DFT results

rev-vdW-DF2//r2SCAN+rVV10 predicts that the etch step (*Si)(*SiH)2Si• + XeF2(g) → (*Si)(*SiH)2SiF + XeF(g) (the dangling bond taking F from XeF2) on Si(110) with a monolayer of H (one on each outermost Si atom) (A_cell = 1.25 nm²) (remark: not checked against measurements) has an E_ads = E(surface + reactant) − E(surface) − E(reactant) of -0.32 eV.
ωB97M-V//r2SCAN+rVV10 gives the etch step (*O)SiF3 + HF(g) → *OH + SiF4(g) (HF breaking the last Si-O back bond; once the site has reacted with 2 HF) on amorphous SiO₂ slab with an areal density of 4.1 OH per nm² (bonded neighbors of one Si in the initial state: F (1.56 Å), F (1.57 Å), F (1.57 Å), O (1.60 Å), lateral cell area 1.45 nm²) (remark: not checked against measurements; one patch of a glass that a learned potential made; one site of one small amorphous model; the surface is metastable, as it has a lower form) an E_ads of the reactant prior to reaction (more negative = stronger binding) of -0.58 eV.
RPBE//r2SCAN+rVV10 predicts that the etch step (*Ge)Ge(OH)3 + HF(g) → *GeH + GeF(OH)3(g) (HF breaking the last Ge-Ge back bond; once the site has reacted with 2 H2O) on Ge(111), with one H on each top Ge atom (1.25 nm² cell) (remark: not checked against measurements) has an E_ads = E(surface + reactant) − E(surface) − E(reactant) of -0.30 eV.